First-principles data

Crystal; Space group; System; Method; Isomer shift against Ru metal (Ru) [mm/s]; Quadrupole coupling (Ru) [mm/s]; Field gradient Vzz (Ru) [×10²¹ V/m²]; Field gradient's asymmetry (Ru)
tetragonal HfRuRhSn intermetallic; No. 119; 99Ru Mössbauer spectrum; r2SCAN; -0.49; 0.07; 0.93; 0.00